According to DFT-r2SCAN, Sc$_{2}$Mg$_{2}$Pd(001) surface [#139] has an electron work function of 3.03 eV.

At the r²SCAN+rVV10 level, a neutral Bi monovacancy in BiSb$_{2}$ [#164] (Bi-rich conditions) shows a defect formation enthalpy ΔH$_{f}$ of 1.26 eV.

According to DFT-r2SCAN, Sm$_{2}$Pd$_{4}$Ga$_{3}$ [#64] has a shear modulus of elasticity of 33 GPa and a modulus of elasticity in tension of 92 GPa.

At the r²SCAN+rVV10, against HSE06's band edges level, Si replacing As in MgCdSn$_{2}$As$_{4}$ [#82] shows an acceptor CTL w.r.t. VBM of 0.22 eV and a distance of the deepest charge transition level from the closer band edge of 0.22 eV.

According to r²SCAN+rVV10, Sc$_{3}$Se [#63] has a mean atomic volume of 21.1 A^3/atom.

At the DFT-r2SCAN level, BaRuB [#129] shows a bulk modulus of 34 GPa.

According to the study of adsorption in the RPA (on RPBE's orbitals and r²SCAN+rVV10's structures), Rb$_{4}$AuS(0001) surface [#166] (sites: 1) has an adsorption energy of CO in the random phase approximation of -0.04 eV.

According to DFT-r2SCAN, Sr2MnGaO5 [Ima2] (remark: the crystal is unstable) has an O$_{2}$ release energy of 7.21 eV per molecule.